DFT results

When SnGeSi2O8 (Pm) is calculated with DFT-PBEsol, the mean electron effective mass is 0.32 m_e. Measurements on GaP (F-43m) find a Poisson's ratio of 0.31 (single crystal). When hexagonal GaP (P6_3/mmc) is calculated with rVV10, the elastic constant C33 is 18.99 GPa, the elastic constant C44 is 2.36 GPa and the Poisson's ratio (Hill average) is 0.304. When AuGa3 (I4/mmm) is calculated with DFT (LDA), the density of states within about 0.2 eV of the Fermi level is 0.390 states/eV per atom and the mean Fermi velocity is 12.41 10⁵ m/s. We ran DFT-r2SCAN on monoclinic Hf2TiGeO8 (P2) (uniaxially strained by -0.75% along [001]) and found that its volume is 12.3 Å³/atom. We ran DFT-PBE on Na2YAuCl6 (Fm-3m) and found that its density is 2.999 g/cm³, its mean distance to the nearest neighbour is 2.855 Å, its lattice constant a is 10.64 Å and its mean distance from the Na site to its 12 nearest neighbours is 3.764 Å. We ran DFT-PBE on trigonal Mg3Zn3TeS2Se3 (P31m) and found that its hole mass (harmonic mean over directions) is 0.372 m_e, its shear modulus (Hill average) is 19.89 GPa, its Young's modulus (Hill average) is 52.75 GPa, its elastic constant C11 is 78.79 GPa and its elastic constant C12 is 38.93 GPa. When hexagonal Rb5CuSe3 (P-62m) is calculated with DFT-r2SCAN (remark: without LO-TO splitting), the highest zone-center phonon frequency is 174 cm-1. When trigonal Y2InAlN4 (P3m1) is calculated with PET-OMat-S (machine-learned potential), the formation energy is -1.00 eV/atom. We ran revPBE on ScGaAlN3 (I4mm) (-2% biaxial strain in the (001) plane) (remark: doubtful) and found that its mean electron effective mass is 0.25 m_e. We ran SevenNet-l3i5 (machine-learned potential) on monoclinic Ti4NbN5 (C2/m) ((010) in-plane biaxial strain of +2%, no out-of-plane cell relaxation) and found that its energy relative to the unstrained cell is 16.63 meV/atom and its mean in-plane stress, positive in tension is 13.02 GPa. Experimentally, MoO3 (Pnma) has a highest zone-centre phonon of 1000 cm⁻¹ (298 K, b_u Mo-O1 stretch, infrared spectroscopy). We ran DFT (LDA) on MoO3-II (P2_1/m) (remark: without LO-TO splitting) and found that its highest zone-center phonon frequency is 1037 cm-1. When trigonal ScAlN2 (P3m1) (keeping the GaAlN2 lattice) is calculated with DFT (LDA), the theoretical band gap is 2.91 eV.